First-principles data

r2SCAN+SOC gives a neutral Au-on-Cu antisite in BaAuCu in P-6m2, #187 (24-atom simulation cell) (remark: doubtful) an electronic density of states near the Fermi level (within about 0.4 eV) of 0.396 states/eV per atom.